{"formula": "Rb2Li2SnO4", "sg": "C2/m, monoclinic", "xc": "DD-r2SCANH", "calculated bandgap energy [eV]": 5.91}
{"formula": "Ca2LaY", "sg": "P4mm", "xc": "DFT-LDA", "calculated bandgap energy [eV]": 0.00}
{"formula": "Mg2Nb2S7", "sg": "C2/m", "xc": "hybrid DFT (HSE06)", "calculated bandgap energy [eV]": 1.37}
{"formula": "Sc2H2O2SeS", "sg": "Pm, monoclinic", "xc": "DFT (r2SCAN)", "calculated bandgap energy [eV]": 1.99}
{"formula": "MgGeAs2", "sg": "I-42d, tetragonal", "xc": "HSEsol", "calculated bandgap energy [eV]": 1.44}
{"formula": "Ca4TeSBr2", "sg": "P2/m, monoclinic", "xc": "DFT (r2SCAN)", "calculated bandgap energy [eV]": 0.00}
{"formula": "RuNiCuAl2", "sg": "I4mm, tetragonal", "case": "+2.4% uniaxial strain along [110], other dimensions held", "xc": "DFT (r2SCAN)", "calculated bandgap energy [eV]": 0.00}
{"formula": "Cd5ZnSe3STe2", "sg": "Cm, monoclinic", "xc": "CAM-B3LYP", "calculated bandgap energy [eV]": 3.65}